First-principles data

orthorhombic SnTiZn in Amm2 by DFT-r2SCAN => cell volume per atom 18 Å3/atom
CsMnPuCl6 in P312 by r²SCAN+U+rVV10 => cell volume per atom 34 Å3/atom
orthorhombic BiK3P2S8 in P212121 by r²SCAN+rVV10 => cell volume per atom 26 Å3/atom
C11H22INO2 in P21 by r²SCAN+rVV10 => cell volume per atom 9 Å3/atom
orthorhombic BeN4WZn2 in Pmn21 by DFT-r2SCAN => cell volume per atom 11 Å3/atom
Sc2PtGa2 in P4/mbm by DFT-r2SCAN => cell volume per atom 18 Å3/atom
monoclinic Se2Te2V3 in C2/m by DFT-r2SCAN => cell volume per atom 22 Å3/atom
rhombohedral HI2Pu in R3m by r²SCAN+rVV10 => cell volume per atom 28 Å3/atom
orthorhombic Co5CuTi6 in Immm by DFT-r2SCAN => cell volume per atom 14 Å3/atom
orthorhombic Ga3LaRu2 in Cmcm by DFT-r2SCAN => cell volume per atom 18 Å3/atom
Sr8In2Ga in C2/m by DFT-r2SCAN => cell volume per atom 40 Å3/atom
tetragonal Al3AuMg in I4mm by DFT-r2SCAN => cell volume per atom 19 Å3/atom